{"formula": "splitting of Al(CH3)2ClI* into Al(CH3)ClI* + CH3* on the mixed aluminum/scandium-terminated Al3Sc(111) surface", "xc": "r²SCAN+rVV10//rev-vdW-DF2", "remark": "the same calculation in rev-vdW-DF2 missed its lab check; a lower path, on which other bonds change too, may exist; the saddle is mainly another motion than the bond's breaking", "activation barrier from the adsorbed reactant [eV]": 1.01}
{"formula": "clean W(110) surface", "case": "reaction AcOH → OAc* + H* (by O-H scission; AcOH = acetic acid), 1.13 nm² cell", "xc": "optB88-vdW//r²SCAN+rVV10", "remark": "not checked against measurements", "reaction energy (from the separated reactants to the adsorbed products) [eV]": -2.76}
{"formula": "non-crystalline HfO2", "case": "one Ne atom, at one cell's lowest site, centred 2.07 Å from the nearest atom of the undisturbed glass, closest contact Ne to O 2.30 Å, at rest", "xc": "r²SCAN+rVV10", "remark": "a learned potential made the glass", "harmonic wavenumber of the guest with the glass held still (highest mode) [cm-1]": 320, "harmonic wavenumber of the guest with the glass held still (2nd highest mode) [cm-1]": 210, "harmonic wavenumber of the guest with the glass held still (3rd highest mode) [cm-1]": 110}
{"formula": "bare Ir(111)", "case": "C atom (bonded to H and 2 C, and to Ir of the surface; C-C 1.49 to 1.52 Å, C-surface Ir 2.19 Å) of intact adsorbed RuCp2, coverage 0.98 per nm²", "xc": "r²SCAN on r²SCAN+rVV10 geometries", "remark": "partly dissociated, with a bond stretched by over 18%; at best metastable, as a reacted form is lower", "Bader charge of C (ground state) [e]": -0.13, "Bader charge of C (with the core hole, counting its charge) [e]": -1.06, "adsorbate's gain of Bader electrons with the core hole (which overstates the charge transfer)": 0.92}
{"formula": "anatase-phase TiO2 with 2 Ti replaced by Y and 2 O replaced by F in a cell of 8 formula units", "case": "lowest arrangement found, stress-free, space group P-1, the ideal anatase cell's axes a ≤ b", "xc": "PBEsol", "remark": "the same calculation in r2SCAN+rVV10 missed its lab check; the anatase cell is partly reconstructed", "soft-mode frequency along a [cm-1]": 92, "soft-mode frequency along b [cm-1]": 82, "soft-mode frequency along c [cm-1]": 142, "soft-mode share of the ionic permittivity along a": 0.25, "soft-mode share of the ionic permittivity along b": 0.35, "soft-mode share of the ionic permittivity along c": 0.13}
{"formula": "O at the Σ7 (21-30)[0001] symmetric tilt grain boundary in hcp Ru", "case": "one solute atom per 0.61 nm²", "xc": "r2SCAN", "remark": "only its sign was checked against measurements; the host has moments that may be an artifact", "Rice-Wang change in the work of separation per solute atom (negative if embrittling) (solute left where the cleavage finds it) [eV]": -2.00, "change in the work of separation per area (solute left where the cleavage finds it) [J/m²]": -0.53}
{"formula": "a-InGaZnO (In:Ga:Zn = 2:1:2)", "case": "O atom (neighbours Ga at 1.80 Å (which has 4 O), Zn at 1.91 Å (4 O), Zn at 1.94 Å (4 O); 3.54 Å from the defect) at an O vacancy (charge +2; the missing O was bonded to 1 In and 3 Zn; nearest metals Zn at 1.8 Å, Zn at 2.7 Å, In at 3.1 Å, Zn at 3.5 Å and Ga at 3.6 Å), 1 eV broadening, energy scale calibrated to ZnO's measured peak", "xc": "r²SCAN with a full core hole", "remark": "such values missed their lab check; a learned potential made the glass; includes a lasting rearrangement of the glass", "onset of the O K-edge absorption (where the cross-section reaches 0.25 Mb) [eV]": 532.05, "centroid of the O K-edge absorption (over 528 to 548 eV) [eV]": 538.68, "peak energy of the O K-edge absorption (1st of 2 peaks) [eV]": 535.9, "peak energy of the O K-edge absorption (2nd of 2 peaks) [eV]": 542.1}
{"formula": "Si", "case": "C_i–Ge_Si complex, charge 0, atom: Ge with 4 Si at 2.41 to 2.50 Å, part of the defect", "xc": "r²SCAN ΔSCF", "remark": "such values missed their lab check; one k-point can split like atoms by about 0.3 eV", "core-level Ge 2p binding-energy shift (relative to Ge on Si's site at charge 0) [eV]": 0.07, "initial-state part of the Ge 2p shift (relative to Ge on Si's site at charge 0) [eV]": 0.09, "final-state (screening) part of the Ge 2p shift (relative to Ge on Si's site at charge 0) [eV]": -0.02}